DFT results

HSE06 + spin-orbit coupling predicts that hole transport in orthorhombic La<sub>2</sub>Si<sub>4</sub>CN<sub>6</sub> (Pnma) has a Seebeck coefficient at 600 K and a carrier concentration of 1e+18 cm⁻³ of 649 μV K⁻¹, a Seebeck coefficient at 600 K and a carrier concentration of 1e+19 cm⁻³ of 451 μV K⁻¹, a Seebeck coefficient at 600 K and a carrier concentration of 1e+20 cm⁻³ of 257 μV K⁻¹ and a Seebeck coefficient at 600 K and a carrier concentration of 1e+21 cm⁻³ of 94 μV K⁻¹.